Calculated properties

formula, symmetry, case, theory, remark, result
polar Pca2₁ ZrO2 containing Ba on 6.25% of cation sites together with compensating O-site vacancies on 3.12% of O sites, -, "Zr30Ba2O62 SQS (one configuration), (001) film strained biaxially by +2%, collective polarization reversal, anions crossing the cation planes, Pbcm-mediated", HSE06 on r2SCAN+rVV10 geometries, not checked against measurements, switching barrier 153.8 meV per formula unit
hydroxylated (-111) surface of monoclinic HfO2 with 2.3 terminal and 2.3 bridging OH groups per nm², -, "surface O atom (bonded to Hf, and to Ti of the adsorbate; accepting an H bond from O; level with the adsorbate-free surface's top heavy atom) beside the adsorbed product of the step O-Ti(OiPr)3* + H2O → O-Ti(OH)(OiPr)2* + iPrOH (earlier: Ti(OiPr)4 binds at O-H and loses OiPr as iPrOH), areal coverage of 0.76 per square nanometer", HSE06 ΔSCF on r2SCAN+rVV10 geometries, "its lab check passed, but had no case like this; the product may have lower forms", "core-level O 1s binding energy (from the vacuum level of the adsorbate-free surface, calibrated to one measured line) 535.18 eV; core-level O 1s binding-energy shift (relative to the substrate's own line) -0.01 eV"
amorphous In-Zn oxide (In:Zn = 1:5), -, "Zn atom (bonded to 4 O; 3.81 Å from the defect) at an O vacancy holding one H (charge -1; as H on metal; the missing O was bonded to 1 In and 3 Zn; nearest metals Zn at 1.6 Å, Zn at 1.9 Å, In at 2.1 Å, Zn at 2.5 Å and Zn at 3.1 Å)", r2SCAN, "not checked against measurements; a learned potential made the glass; it may ionize in a larger cell; metals trap two of the electrons, and in HSE06 such forms are almost never as stable as charge +1; without the cell's charged background, about 0.2 eV higher per unit of positive charge; with the core hole its sign may differ", initial-state Zn 1s binding-energy shift (relative to its element's mean in the defect-free film) 0.29 eV; initial-state Zn 1s binding-energy shift (relative to the same atom without the defect) -0.12 eV
amorphous In-Ga oxide (In:Ga = 2:1), -, "O atom (of a hydroxyl; neighbours In at 2.09 Å (which has 4 O), In at 2.35 Å (7 O), In at 2.53 Å (6 O); H at 0.974 Å; 0.97 Å from the defect) at interstitial H (charge -1; as a hydroxyl; nearest metals Ga at 2.3 Å, In at 2.4 Å, In at 2.5 Å, In at 2.7 Å and In at 2.8 Å)", LAK ΔSCF on r2SCAN geometries, "a learned potential made the glass; it may ionize in a larger cell; metals trap two of the electrons, and in HSE06 such forms are almost never as stable as charge +1; without the cell's charged background, about 0.2 eV higher per unit of positive charge", core-level O 1s binding-energy shift (relative to its element's mean in the defect-free film) 0.95 eV
bare La2O3(0001) in its hexagonal polymorph, -, "ordered monolayer of the sulfonic acid C12H26O3S (R-SO3H → RSO3* + H*, R = dodecyl, H* on a surface anion)", r2SCAN+rVV10 on rev-vdW-DF2 geometries, "not checked against measurements; a small difference, which magnifies errors; at one density or more, includes a rearrangement of the surface", "reaction energy per added molecule (on going from 2.99 to 3.74 per nm², negative if favourable) -4.8 eV; reaction energy per added molecule (on going from 3.74 to 4.99 per nm², negative if favourable) -0.4 eV"
CH2OH on F-precovered Rh(111) (11.9 F/nm²), -, periodic surface cell of 1.01 square nanometres, rev-vdW-DF2, "includes a transfer of charge that depends on the cell, and is probably overstated", net Bader charge on the adsorbate 0.77 e; work function change on adsorption -1.26 eV; highest harmonic wavenumber of the adsorbate 3150 cm-1
4H-SiC, -, "pair made of a vacant carbon site and nitrogen substituting for carbon, hk configuration on the C sublattice, M = 0 μB (q = +3) and 1 μB (q = +2), metastable geometry in the +2 charge state", r2SCAN, "the pair isn't bound at some charges; from an extrapolated curve; such barriers missed their lab check, and real ones can be far lower", classical capture barrier from the configuration-coordinate curves (electron capture at charge +3) 1.26 eV
non-crystalline In–Ga–Zn oxide with [In]:[Ga]:[Zn] = 2:3:1, -, O atom (of those within 4 Å) whose 1s level changes most at an O vacancy holding one H (charge -1; with two electrons trapped on metals), LAK ΔSCF on r2SCAN geometries, "not checked against measurements; a learned potential made the glass; without the cell's charged background, about 0.2 eV higher per unit of positive charge; some sites may ionize in a larger cell; some sites aren't minima in HSE06; some sites include a lasting rearrangement of the glass; most sites are probably less stable than at charge +1", "core-level O 1s binding-energy shift (relative to its element's mean in the defect-free film, mean over 30 sites) -0.32 eV; core-level O 1s binding-energy shift (relative to its element's mean in the defect-free film, lowest of 30 sites) -1.27 eV; core-level O 1s binding-energy shift (relative to its element's mean in the defect-free film, highest of 30 sites) 0.83 eV; core-level O 1s binding-energy shift (relative to its element's mean in the defect-free film, mean over the 4 sites where it's bonded to 2 In and 1 Ga) -0.35 eV; core-level O 1s binding-energy shift (relative to its element's mean in the defect-free film, mean over the 3 sites where it's bonded to 2 In and 2 Ga) 0.30 eV; core-level O 1s binding-energy shift (relative to its element's mean in the defect-free film, mean over the 6 sites where it's bonded to 2 In, 1 Ga and 1 Zn) -0.34 eV"
H2_ad on the Si termination of tetragonal WSi2(112) already bearing N adatoms at an areal density of 9.6 nm⁻², -, periodic surface cell of 1.24 square nanometres, optB88-vdW//rev-vdW-DF2, the same calculation in rev-vdW-DF2 missed its lab check on clean surfaces; the surface itself rearranges; the layer rearranges into a lower form than its reference; may include a further rebuilding of the surface, adsorption energy (negative if bound) -0.12 eV; change in adsorption energy from the clean surface (positive if weaker) -0.04 eV
amorphous InZnO_x (In/Zn = 1/1), -, "In atom (with a share of the trapped electrons; neighbours O at 2.10, 2.17, 2.24, 2.37 and 2.49 Å; nearest metal In at 3.07 Å; 1.82 Å from the defect) at an O vacancy with one H 2.2 Å away (charge -1; as H on metal; the missing O was bonded to 2 In and 1 Zn; the metals nearest to the vacant site are In at 1.6 Å, In at 1.8 Å, Zn at 2.3 Å, In at 3.2 Å and In at 3.3 Å)", r2SCAN ΔSCF, "not checked against measurements; a learned potential made the glass; the structure isn't a minimum in HSE06; it may ionize in a larger cell; metals trap two of the electrons, and in HSE06 such forms are almost never as stable as charge +1; without the cell's charged background, about 0.2 eV higher per unit of positive charge", core-level In 3d binding-energy shift (relative to its element's mean in the defect-free film) -0.01 eV
beta-Ga2O3, C2/m, "Li on Ga's site next to Sn on Ga's site, charge +1, spin 1, on the Ga site with 4 O at a mean 1.84 Å and the Ga site with 6 O at a mean 2.00 Å, about Cs symmetry, nucleus: Ga with 6 O at 1.93 to 2.07 Å, 2.01 Å from the atom with the most spin, mean of 2 alike", DD-PBE0 on HSE06 geometries, -, quadrupole coupling eQVzz/h of ⁶⁹Ga 11.0 MHz; net spin on the atom (in its Voronoi cell) -0.006 electrons
"m-ZrO2 (-111) slab in vacuum (P21/c, 6 cation layers)", -, "with 2 H2O taken up on each face, doped with 1 La for Zr and 1 interstitial H per 44 Å² cell, dopants in the second cation layer", PBEsol on r2SCAN+rVV10 geometries, not checked against measurements; sensitive to the arrangement of H, change on doping in the vacuum-level step (face near the dopants minus far face) -0.24 eV
amorphous GaZnO_x (Ga/Zn = 1/2), -, "O atom (bonded to 4 Zn; 1.95 Å from the defect) at an O vacancy (charge +2; the missing O was bonded to 1 Ga and 2 Zn; nearest metals Zn at 2.1 Å, Zn at 2.1 Å, Ga at 2.5 Å, Zn at 2.9 Å and Zn at 3.3 Å)", HSE06 on r2SCAN geometries, such values missed their lab check; a learned potential made the glass; includes a lasting rearrangement of the glass, quadrupole coupling C_Q of ¹⁷O -2.04 MHz
non-crystalline In–Ga–Zn oxide with [In]:[Ga]:[Zn] = 1:4:1, -, "Ga atom (neighbours O at 1.87, 1.89, 1.98 and 2.30 Å; nearest metal Ga at 3.13 Å; 1.72 Å from the defect) with the most spin in its sphere at an O vacancy (charge +1; the missing O was bonded to 2 Ga and 1 Zn; nearest metals Ga at 1.7 Å, Ga at 2.5 Å, Zn at 2.6 Å, Ga at 2.9 Å and Ga at 3.5 Å)", r2SCAN, not checked against measurements; a learned potential made the glass; it may ionize in a larger cell; this method's Ga and In couplings were 30 to 70% too small in two measured radicals; the isotropic part lacks core polarization; this form is never the stable one in HSE06, isotropic ⁶⁹Ga hyperfine coupling 3353 MHz; principal ⁶⁹Ga hyperfine value (smallest in size) 3291 MHz; principal ⁶⁹Ga hyperfine value (middle in size) 3293 MHz; principal ⁶⁹Ga hyperfine value (largest in size) 3476 MHz
gas-phase ion-pair formation e⁻ + CuCp(OH) → CuCp⁺ + OH⁻ + e⁻, -, -, CCSD(T)//ωB97X-D3(BJ), not checked against measurements, thermochemical threshold energy at 0 K 8.70 eV
amorphous In-Zn oxide (In:Zn = 2:1), -, "O atom (bonded to 3 In and 1 Zn; 3.43 Å from the defect) at an O vacancy holding one H (charge +1; as H on metal; the missing O was bonded to 2 In and 2 Zn; nearest metals Zn at 1.8 Å, Zn at 2.0 Å, In at 2.1 Å, In at 3.0 Å and In at 3.7 Å)", r2SCAN, such values missed their lab check; a learned potential made the glass; includes a lasting rearrangement of the glass, quadrupole coupling C_Q of ¹⁷O 1.02 MHz; field-gradient asymmetry η 0.55
amorphous GaZnO_x (Ga/Zn = 1/1), -, "Zn atom (bonded to 4 O; 3.94 Å from the defect) at interstitial H (charge +1; as a hydroxyl; nearest metals Ga at 2.4 Å, Zn at 2.4 Å, Ga at 2.7 Å, Ga at 2.7 Å and Zn at 2.9 Å)", r2SCAN, "not checked against measurements; a learned potential made the glass; includes a lasting rearrangement of the glass; without the cell's charged background, about 0.2 eV higher per unit of positive charge; with the core hole its sign may differ", initial-state Zn 1s binding-energy shift (relative to its element's mean in the defect-free film) -0.15 eV; initial-state Zn 1s binding-energy shift (relative to the same atom without the defect) 0.02 eV
the reaction CH3OH* → CH3* + OH* on Al-terminated D023-ZrAl3(110), -, -, rev-vdW-DF2, "this method missed its lab check; a lower path, on which other bonds change too, may exist", activation barrier from the adsorbed reactant 1.26 eV; energy of the transition state relative to the gas-phase reactant 0.47 eV
reaction Ti(N(CH3)2)2Cl2* → Ti(N(CH3)2)2Cl* + Cl* on Si/Ti-terminated Ti5Si3(0001), -, -, rev-vdW-DF2, "this method missed its lab check; the program warned about an electronic state; the barrier may be far too high, as the path may not begin at the reactant's lowest pose; it probably has a faster way to split", activation barrier from the adsorbed reactant 0.47 eV; energy of the transition state relative to the gas-phase reactant -2.93 eV
diamond cubic Si, Fd-3m, "pair made of an interstitial nitrogen atom and a substitutional carbon dopant, total magnetic moment 0 μB for q = +1 and 1 μB for q = 0", DD-r2SCAN, such values missed their lab check, vertical emission energy if radiative (electron capture at charge +1) 0.61 eV; vertical photoionization energy (electron release from charge 0) 1.03 eV; vertical emission energy if radiative (hole capture at charge 0) 0.12 eV; vertical photoionization energy (hole release from charge +1) 0.54 eV
zinc-blende ZnS, F-43m, "Al on Zn's site next to Na on Zn's site, charge 0, Cs symmetry, local vibrational mode: the highest of 5 found about its light atoms, mainly a stretch of S-Al", r2SCAN, "the defect has a further local mode, which wasn't calculated", share of the mode's kinetic energy (on the defect's Al) 0.59; share of the mode's kinetic energy (on an S 2.22 Å from the defect's Al) 0.35; angle of the motion from a ⟨111⟩ direction (for the defect's Al) 7 degrees
substitutional Zr on the Al sublattice at the Σ5 (310)/[001] STGB in θ-CuAl2, -, 0.91 nm² per solute atom, RPBE, not checked against measurements, segregation energy from a substitutional site in bulk CuAl2 (negative if bound) (most stable site) -0.50 eV
third transition state in the aqueous cleavage of the Si-N bond of Si(SiH3)3-NHSiH3 (a cluster model of silicon-rich nitride) by F⁻, -, "3 further explicit waters, etchant at 1 mol/L, associative path; at this point: Si-N breaks", B3LYP-D4/C-PCM, the vibrations don't confirm a saddle, Si-N distance (bond to the leaving group) 2.665 Å; magnitude of the imaginary frequency 18 cm-1
the reaction Mo(N(CH3)2)4* → Mo(N(CH3)2)3* + N(CH3)2* on Mo(321) precovered with 5.4 Al per nm², -, 1.67 nm² cell, RPBE//rev-vdW-DF2, "the reactant is unbound in this method, so this means little; the top lies below the separated reactants or products", activation barrier from the adsorbed reactant -0.06 eV
non-crystalline In–Ga–Zn oxide with [In]:[Ga]:[Zn] = 3:1:2, -, "O atom (bonded to 3 In and 1 Zn; 3.29 Å from the defect) at interstitial H (charge +1; as a hydroxyl; nearest metals Zn at 2.5 Å, In at 2.5 Å, In at 2.8 Å, In at 2.9 Å and Ga at 2.9 Å)", HSE06 on r2SCAN geometries, such values missed their lab check; a learned potential made the glass, quadrupole coupling C_Q of ¹⁷O -3.56 MHz
the gas-phase dissociative electron attachment e⁻ + W(CO)4(NCMe) → W(CO)3(NCMe)⁻ (rearranged) + CO, -, NCMe: acetonitrile, ωB97M-V//ωB97X-D3(BJ), not checked against measurements, thermochemical threshold energy at 0 K -0.24 eV
the reaction Sc(acac)3* → Sc(acac)2* + acac* on Al/Sc-terminated Al3Sc(111) precovered with 3.4 C2H5 per nm², -, "2.03 nm² cell, acac: acetylacetonate", r2SCAN+rVV10//rev-vdW-DF2, the same calculation in rev-vdW-DF2 missed its lab check on clean surfaces' barriers; DFT didn't follow the whole path, "energy of the transition state relative to the gas-phase reactant -0.61 eV; energy of the transition state less that on the clean surface, both relative to the gas 1.77 eV"
H-terminated Ge(001)-(2×1), -, "reaction GeH4(g) + H* → GeH3* + H2(g) (exchange with a surface group; the molecule's Ge atom gives one of its own H atoms to the leaving group, and takes the surface's) at a surface Sn atom next to Ge, 2.56 nm² simulation cell", transition-state theory on rev-vdW-DF2//r2SCAN+rVV10, not checked against measurements, "log10 of the rate of crossing the barrier in s⁻¹ (from the gas at 1 Torr, per free site, 300 °C) -10.6; log10 of the rate of crossing the barrier in s⁻¹ (from the gas at 1 Torr, per free site, 400 °C) -8.3; log10 of the rate of crossing the barrier in s⁻¹ (from the gas at 1 Torr, per free site, 500 °C) -6.5; log10 of the rate constant of crossing the barrier in s⁻¹ (from the adsorbed state, 300 °C) -2.7"
ZrC, Fm-3m, indium substituting for zirconium, r2SCAN, -, Bader charge of In 1.33 e; magnetic moment of In 0 μB; relaxation volume 2.1 Å³; shortest In-C distance 2.43 Å
Y2Si2O7 (amorphous), -, "reaction Si-O + NH3 → Si-NH2 + H-O of one molecule with one Si-O bond, reacted structure, one 1.64 Å bond chosen as representative, attacked Si (4 O), leaving O (2 Si, 1 Y, at 101° and 121° to the bond)", r2SCAN+rVV10, a learned potential made the glass; other bonds change too, Bader charge of the attacked Si 3.21 e; Bader charge of the leaving O -1.53 e; Bader charge of the molecule's N -1.65 e; Bader charge of the transferred H 0.66 e
gas-phase abstraction Cu(P(CH3)3)Cp + NH2 → Cu(P(CH2)(CH3)2)Cp + NH3, -, -, ωB97M-V//ωB97X-D3(BJ), -, Eckart tunneling factor at the highest transition state (100 °C) 1; Eckart tunneling factor at the highest transition state (200 °C) 1; Eckart tunneling factor at the highest transition state (300 °C) 1; Eckart tunneling factor at the highest transition state (400 °C) 1
gaseous Ti(SiH2CH3)(CH3)Cp2, -, -, ωB97X-D3(BJ), -, dipole moment 2.97 D